Computed values

When CsLiSeO3·2H2O [Cm, no. 8] is calculated with DFT (r2SCAN), the splitting of the top two valence bands is 0.42 eV.